Calculated properties

Crystal, Symmetry, Method, Remark, Maximum atom-resolved spin moment [μ_B]
Ca2LaRuO6, R-3, HSE06@PBE, not the ground state, 2.001
cubic LaCoO3, Pm-3m, GGA-PBEsol, doubtful, 1.387